Simulation summary

r2SCAN predicts that Cu3NiY (#63) has a unscreened plasma energy of free electrons of 4.01 eV, a least unscreened plasma energy over polarisations of 3.57 eV, a lowest plasmon of 13.20 eV, a plasmonic quality −ε1/ε2 at 633 nm of 0.32, a sunlight absorbed by an opaque piece of 37 % and a daylight through a 10 nm film of 29 %.

r2SCAN+rVV10 gives AgBa4Rh2Zn (#187) a field gradient Vzz (Ag) of 12.0 ×10²¹ V/m², a field gradient's asymmetry (Ag) of 0.00, a field gradient Vzz (Zn) of 8.22 ×10²¹ V/m², a field gradient's asymmetry (Zn) of 0.00, a quadrupole coupling size (Zn) of 24.3 MHz and a highest NQR line (Zn) of 7.28 MHz.

r2SCAN predicts that LaNi2P2Y (#164) has an absorption of a small sphere in water (400 to 700 nm) of 18 μm²/μm³ and an absorption of a small sphere in water (700 to 1350 nm) of 7.6 μm²/μm³.

r2SCAN gives BBa2Pd6Sn (#166) a mean Bader charge (Ba) of 1.28 e, a mean Bader charge (Pd) of -0.46 e, a mean Bader charge (Sn) of 0.11 e and a mean Bader charge (B) of 0.10 e.